{"compound": "ordered In0.25Ga0.75Te", "space_group": "P3m1", "system": "+2% uniaxial strain along [1-100], other dimensions held", "method": "PBE+D3(BJ)", "strain-induced change in total energy [meV per atom]": 2.300, "σ_uniaxial (tensile > 0) [GPa]": 1.258}
{"compound": "wurtzite AlN", "space_group": "P63mc", "system": "+1% uniaxial strain along [0001]", "method": "GW (G0W0@LDA)", "calculated energy gap [eV]": 5.85, "expt.": "unstrained AlN (2H, P63mc): band gap = 6.2 eV (direct)"}
{"compound": "MnPS3", "space_group": "C2/m", "system": "-1% biaxial strain in the (001) plane", "method": "rev-vdW-DF2", "magnetic moment [μ_B/atom]": 0.00}
{"compound": "HfSnS4", "space_group": "C2/m", "system": "-3.6% uniaxial strain along [001], other dimensions held", "method": "LDA", "calculated energy gap [eV]": 0.00}